Task: estimate the DFT-PBEsol result for WMoRu4Cu2 (Amm2) (remark: without LO-TO splitting).
Answer: ω_max(Γ) 253 cm-1

Task: estimate the revM11 result for MnZn3Te4 (P-42m) (+1.6% (110) biaxial strain).
Answer: theoretical bandgap energy 6.2 eV